{"formula": "Ga3N2As", "sg": "P3m1, #156", "case": "-2% biaxial strain in the (10-10) plane", "xc": "mBEEF", "electronic DOS in a window of about ±0.4 eV centered on the Fermi energy [states/eV per atom]": 0.070}
{"formula": "Ru4Cu3NiP4", "sg": "P-43m", "xc": "BEEF-vdW", "remark": "doubtful", "electronic DOS in a window of about ±0.4 eV centered on the Fermi energy [states/eV per atom]": 0.443}
{"formula": "ZnMgNi3W", "sg": "I4/mmm, #139", "xc": "DFT-PBEsol", "electronic DOS in a window of about ±0.4 eV centered on the Fermi energy [states/eV per atom]": 0.537, "shear modulus (VRH average) [GPa]": 82.65, "VRH-averaged elastic modulus E [GPa]": 212.2, "maximum zone-centre phonon frequency ω_max of the modelled cell [1/cm]": 337.0, "mixing energy relative to WNi3Zn2 and WNi3Mg2 in the P4/mmm structure [meV atom⁻¹]": -14.92, "Hill-averaged Poisson ratio": 0.284}
{"formula": "ZrHfY2Sb2", "sg": "Immm, #71", "xc": "WC", "electronic DOS in a window of about ±0.4 eV centered on the Fermi energy [states/eV per atom]": 0.905, "mixing energy relative to YZrSb and YHfSb in the I4/mmm structure [meV atom⁻¹]": 1.465}
{"formula": "Au2Nb5Hf", "sg": "P-4m2, #115", "xc": "DFT-r2SCAN", "electronic DOS in a window of about ±0.4 eV centered on the Fermi energy [states/eV per atom]": 0.984, "maximum zone-centre phonon frequency ω_max of the modelled cell [1/cm]": 248.4, "mixing energy relative to Nb3Au and Hf3Au in the Pm-3n structure [meV atom⁻¹]": -17.02}
{"formula": "Si5Se7", "sg": "C2/m, #12", "xc": "DFT-PBEsol", "electronic DOS in a window of about ±0.4 eV centered on the Fermi energy [states/eV per atom]": 0.298, "shear modulus (VRH average) [GPa]": 23.73, "VRH-averaged elastic modulus E [GPa]": 58.08, "Hill-averaged Poisson ratio": 0.224, "longitudinal wave speed cL in a polycrystal [km/s]": 3.775, "transverse sound velocity vt of the polycrystalline aggregate [km/s]": 2.253}
{"formula": "AlRuMo6C4", "sg": "P-6m2, #187", "case": "on the lattice of Ti6RuAlC4", "xc": "SCAN+rVV10", "electronic DOS in a window of about ±0.4 eV centered on the Fermi energy [states/eV per atom]": 0.636}
{"formula": "Ni4La2AsPN2", "sg": "Amm2, #38", "xc": "DFT-PBEsol", "electronic DOS in a window of about ±0.4 eV centered on the Fermi energy [states/eV per atom]": 0.671, "shear modulus (VRH average) [GPa]": 86.81, "VRH-averaged elastic modulus E [GPa]": 221.2, "maximum zone-centre phonon frequency ω_max of the modelled cell [1/cm]": 542.9, "mixing energy relative to LaNi2AsN and LaNi2PN in the Cmcm structure [meV atom⁻¹]": -0.349, "Hill-averaged Poisson ratio": 0.274}